compound & space group & case & method & result & expt. \\
\hline
LaAgO$_2$ & R$\bar{3}$m & - & HSE06 & magnetic moment 0.00 μB per atom & - \\
GeSi2S6 & C2/c & - & r²SCANh & calculated electronic band gap 2.72 eV & - \\
TiGa$_4$C$_4$ & P$\bar{3}$m1 & - & GGA-PBEsol & magnetic moment 0.00 μB per atom & - \\
Sc$_6$Se$_2$S & P2$_1$/c & - & r²SCAN & shear modulus G 43 GPa; modulus of elasticity in tension 107 GPa & - \\
silver bismuth sulphide & Pnma & - & HSE06 & calculated electronic band gap 1.70 eV & AgBiS2 (phase not stated): band gap = 0.9 eV (reflectivity) \\
IrCuZn & C2/m & neutral Cu vacancy defect (VCu) & r²SCAN & change in total supercell magnetisation on introducing a vacancy 0.00 μ_B & - \\
Cd$_4$ZnS$_5$ & R3m & - & HSE06 & calculated E$_g$^dir 2.20 eV & - \\
MgSnAsP & Cc & (11$\bar{2}$) slab & r²SCAN & E$_{surf}$ 0.79 J m⁻² & - \\